1. Nb₂O₇U (Cmcm): r2SCAN+U partial DOS of U 6d states at E_F per eV and U atom 0.001, partial DOS of U 5f states at E_F per eV and U atom 0.049, partial DOS of Nb 4d states at E_F per eV and Nb atom 0.081, partial DOS of O 2p states at E_F per eV and O atom 0.003
2. Ag₅CuGa₄ (C2/m): DFT (r2SCAN) partial DOS of Cu 3d states at E_F per eV and Cu atom 0.080, partial DOS of Ag 4d states at E_F per eV and Ag atom 0.047, partial DOS of Ga 4s states at E_F per eV and Ga atom 0.097, partial DOS of Ga 4p states at E_F per eV and Ga atom 0.32
3. Ga₃La₂Si (Fmmm): DFT (r2SCAN) partial DOS of La 5d states at E_F per eV and La atom 0.72, partial DOS of La 4f states at E_F per eV and La atom 0.062, partial DOS of Ga 4s states at E_F per eV and Ga atom 0.008, partial DOS of Ga 4p states at E_F per eV and Ga atom 0.15, partial DOS of Si 3p states at E_F per eV and Si atom 0.10
4. BCrZr (P4/nmm): DFT (r2SCAN) partial DOS of Zr 4d states at E_F per eV and Zr atom 0.78, partial DOS of Cr 3d states at E_F per eV and Cr atom 0.57, partial DOS of B 2p states at E_F per eV and B atom 0.28
5. GaLa₄Mg (Pm): DFT (r2SCAN) partial DOS of La 5d states at E_F per eV and La atom 0.95, partial DOS of La 4f states at E_F per eV and La atom 0.12, partial DOS of Ga 4s states at E_F per eV and Ga atom 0.031, partial DOS of Ga 4p states at E_F per eV and Ga atom 0.33
6. AgCo₂La₂ (Cmmm): DFT (r2SCAN) partial DOS of La 5d states at E_F per eV and La atom 0.61, partial DOS of La 4f states at E_F per eV and La atom 0.061, partial DOS of Co 3d states at E_F per eV and Co atom 0.33, partial DOS of Ag 4d states at E_F per eV and Ag atom 0.032
7. Ba₂Pd₅Zn₁₂ (R3̄m): DFT (r2SCAN) partial DOS of Ba 5d states at E_F per eV and Ba atom 0.88, partial DOS of Pd 4d states at E_F per eV and Pd atom 0.21, partial DOS of Zn 3d states at E_F per eV and Zn atom 0.008
8. YbP5 (P21/m): DFT (r2SCAN) partial DOS of Yb 5d states at E_F per eV and Yb atom 0.18, partial DOS of Yb 4f states at E_F per eV and Yb atom 2.89, partial DOS of P 3p states at E_F per eV and P atom 0.22